First-principles data

Q: What does PBE give for a neutral vacant Si site (Va(Si)) in V6PtSi (Pm-3, No. 200) (32-atom supercell)?
A: The theoretical gap between filled and empty levels is 0.000 eV.

Q: What does PBE+D4 give for a neutral In-on-As antisite (InAs) (next to 4 In) in In2GaPAs2 (P3m1, No. 156) (24-atom supercell)?
A: The theoretical gap between filled and empty levels is 0.000 eV.

Q: What does LDA give for a Cu atom occupying a Zn lattice site (CuZn) (site 3 of 3) in Zn3In2S6 (P3m1, No. 156) (substitution level 1/9)?
A: The theoretical gap between filled and empty levels is 0.000 eV.

Q: What does r2SCANh give for Ge substituting for B (site 2 of 2) in Al2BAs3 (P3m1) (1 in 6) (remark: doubtful: the step to a band edge, which was taken from another method's bands, may not hold here)?
A: The theoretical gap between filled and empty levels is 0.000 eV.

Q: What does AM05 give for a neutral Si-on-Ge antisite (SiGe) (site 4 of 15) in SiGe15 (P3m1, No. 156) (48-atom supercell)?
A: The theoretical gap between filled and empty levels is 0.025 eV.

Q: What does r2SCAN+rVV10 give for Pb substituting for In in InGaAsBi (R3m) (1 in 7)?
A: The theoretical gap between filled and empty levels is 0.000 eV.

Q: What does BLYP give for a Ni atom occupying a Cu lattice site (NiCu) in chalcopyrite CGSe (substitution level 1/8)?
A: The theoretical gap between filled and empty levels is 0.000 eV.

Task: estimate the revTPSS result for a Cd atom occupying an In lattice site (CdIn) in ScInN2 (I41/amd, No. 141) (dopant: Cd, 12.5%).
Answer: theoretical gap between filled and empty levels 0.000 eV